Simulation summary

| Crystal | Space group | Theory | Result |
|---|---|---|---|
| Sc3InO | Cmcm, #63 | DFT (r2SCAN) | ε2^inter(3 eV) 8.1; ε2^inter(5 eV) 6.7 |
| Sr8Ga2O | C2/m, #12 | r2SCAN+rVV10 | electronic density of states at the Fermi level N(EF) 0.49 per eV per atom |
| AlNbO4 | I41md | hybrid DFT (HSE06) | theoretical direct gap Eg^dir 3.67 eV; theoretical band gap including spin-orbit coupling 3.66 eV |
| Ba2Hg3Sb2 | C2/m, #12 | hybrid DFT (HSE06) | theoretical band gap including spin-orbit coupling 0.00 eV |
| Ba3Al2N4 | C2/c | DFT (r2SCAN) | E_form -1.03 eV/atom |
| YPt2Zn9 | I4_1/amd, #141 | DFT (r2SCAN) | per-atom electron population of the occupied Y(4d) states 2.7; centre of gravity of the occupied Y 4d states with respect to the Fermi energy -2.21 eV; per-atom electron population of the occupied Pt(5d) states 9.4; centre of gravity of the occupied Pt 5d states with respect to the Fermi energy -3.54 eV; per-atom electron population of the occupied Zn(3d) states 10; centre of gravity of the occupied Zn 3d states with respect to the Fermi energy -7.53 eV |
| CdAl2SiO6 | C2/c, #15 | DFT (r2SCAN) | theoretical band-gap energy 3.34 eV |
| Y2ScIn2 | P4/mbm, #127 | DFT (r2SCAN) | bare intraband plasma frequency ħω_p 1.85 eV; lowest unscreened intraband plasma energy over electric-field directions 1.52 eV; lowest plasmon frequency 12.40 eV; localized surface plasmon resonance quality factor −ε1/ε2 at 633 nm 0.29; opaque-surface solar absorptance α_sol 46 %; visible light transmittance of a 10 nm film 42 % |
| GdAgSi | P-62m, #189 | DFT (r2SCAN) | Gd 5d projected DOS at the Fermi level (states/eV per Gd atom) 0.16; Gd 4f projected DOS at the Fermi level (states/eV per Gd atom) 0.008; Ag 4d projected DOS at the Fermi level (states/eV per Ag atom) 0.021; Si 3p projected DOS at the Fermi level (states/eV per Si atom) 0.11 |
| BaBr3 | P2_1/m, #11 | r2SCAN+rVV10 | volume 32.7 Å³/atom |
| Cs3Ta2S11 | P2_1/c, #14 | r2SCAN+rVV10 | effective mass of holes in the b direction 4.2 m0; hole band mass in a direction inclined at 4° to [001] 11 m0; hole mass 4° off the bc-plane normal 42 m0 |
| TaPt5 | C2/m, #12 | DFT (r2SCAN) | shear modulus 98.2 GPa; Young's modulus 263 GPa; lateral contraction ratio ν 0.34; density 20.6 g/cm³; incompressibility K 273 GPa; A^U 0.44 |